Simulation summary

| formula | symmetry | system | method | formation energy [eV per atom] |
|---|---|---|---|---|
| NaTa3O8 | Ibam, No. 72 | - | r2SCAN meta-GGA | -3.02 |
| Hf4NbN5 | P63/mmc, No. 194 | - | r2SCAN meta-GGA | -1.68 |
| Sr2BeO3 | C2/c | - | r2SCAN meta-GGA | -2.90 |
| CaMgAl | Imma, No. 74 | - | r2SCAN meta-GGA | -0.21 |
| Ta2Nb5W5 | C2/m | - | r2SCAN meta-GGA | -0.04 |
| ordered Hg0.5Cd0.5Te | P-4m2, No. 115 | - | r2SCAN+rVV10 | -0.33 |
| AgHg2InTe4 | I-42m, No. 121 | - | r2SCAN meta-GGA | -0.29 |
| C11b Zr2Pd | - | - | r2SCAN meta-GGA | -0.49 |
| YAgSi | P-62m, No. 189 | - | r2SCAN meta-GGA | -0.64 |
| Ti16Ge24Si8F | P1, No. 1 | ISPIN = 1 | r2SCAN meta-GGA | -0.41 |
| TiGe2O6 | P42/mnm, No. 136 | - | r2SCAN meta-GGA | -2.29 |
| Cr5(PO4)4 | P-1 | - | r2SCAN+U+rVV10 | -2.33 |
| Li9AgCd2 | P-3m1, No. 164 | - | DFT (PBEsol) | -0.15 |
| Sr2ZnUO6 | P21/c, No. 14 | - | DFT (PBEsol) | -2.82 |
| Cd3ZnS4 | P-43m | - | r2SCAN+rVV10 | -0.82 |
| RbCeTe2 | R-3m, No. 166 | - | r2SCAN meta-GGA | -1.70 |
| Fe6Sn2Si | P-62m, No. 189 | - | r2SCAN meta-GGA | 0.13 |
| Sr5Al9 | R-3m, No. 166 | - | r2SCAN meta-GGA | -0.30 |
| Ag16Hg7NiSn8Se8S24 | Cm | - | r2SCAN+rVV10 | -0.28 |
| LuGaO3 | P63cm, No. 185 | - | r2SCAN+rVV10 | -3.05 |
| Lu2MgTe4 | Fd-3m, No. 227 | - | r2SCAN+rVV10 | -1.40 |
| Y6C2N | C2/m, No. 12 | - | r2SCAN+rVV10 | -0.72 |
| AgHg2GaTe4 | I-42m, No. 121 | - | HSE06 hybrid DFT | -0.34 |
| K2Pb2Te3 | Pnma, No. 62 | - | r2SCAN+rVV10 | -0.78 |